Simulation summary

Q: What does r²SCAN give for Al2Cu2Sr3 in Pbcm?
A: The magnetic moment per atom is 0.04 μB/atom.

Task: estimate the r²SCAN+rVV10 result for AgCd2Cl9K3 in P-3m1.
Answer: average volume per atom 26.9 Å3/atom

Q: What does r²SCAN give for F5IRb2 in P-1?
A: The size of the I NMR quadrupolar coupling C_Q is 3731 MHz and the highest nuclear quadrupole resonance frequency of iodine is 1119 MHz.

Q: What does r²SCAN give for AuCaGa2Zn in Imm2?
A: The stiffness coefficient c44 is 27.7 GPa, the stiffness coefficient c55 is 29.3 GPa and the stiffness coefficient c66 is 26.0 GPa.

Task: estimate the r²SCAN+rVV10 result for C7H6CuMo2N4O7 in P-1.
Answer: stiffness coefficient c45 -1.3 GPa, stiffness coefficient c46 -6.1 GPa and stiffness coefficient c56 -1.0 GPa

Q: What does r²SCAN give for F12Ga3RbTl2 in R-3m?
A: The shear modulus is 16.0 GPa, the Young's modulus E is 41.8 GPa, the Poisson's ratio is 0.31, the crystal density is 5.51 g/cm³, the bulk modulus under hydrostatic loading is 31.9 GPa and the universal anisotropy factor A_U is 3.3.

Q: What does r²SCAN give for Eu4Ge4O11 in Cmm2?
A: The magnetic moment per atom is 1.40 μB/atom.

Q: What does r²SCAN shifted to the HSE06 gap give for EuH4Zn in Pnma?
A: The calculated energy difference ΔE (absorption onset minus band gap) is 0.01 eV, the optical absorption edge at 10 μm⁻¹ (direct transitions only) is 1.97 eV, the coefficient of direct absorption for 589 nm light is 21 per μm and the ideal solar cell efficiency for a 0.5 μm thick absorber with direct absorption only is 25.3 %.

Q: What does r²SCAN give for As4Rh6Sr in P-6m2?
A: The ε′(633 nm) is 6.4 and the imaginary part of the dielectric function at 633 nm is 21.

Task: estimate the r²SCAN+rVV10 result for ordered K0.5Li0.5HgBr3 in R-3.
Answer: density-of-states mass of conduction electrons 0.53 m_e, 300 K effective density of conduction-band states N_C 9.6e+18 per cm³, CB1–CB2 separation 0.62 eV, hole mass 1.8 m_e, hole DOS effective mass 5.8 m_e and hole effective density of states (Nv) at 300 K 3.5e+20 per cm³

Task: estimate the r²SCAN result for HfTiNiRh in F-43m.
Answer: stiffness coefficient c11 187 GPa, stiffness coefficient c12 165 GPa and stiffness coefficient c44 28.5 GPa

Task: estimate the r²SCAN result for BNb5Si3 in P63/mcm.
Answer: worst-axis resistivity scaling figure of merit ρ_0 × λ 17.6 ×10⁻¹⁶ Ω m²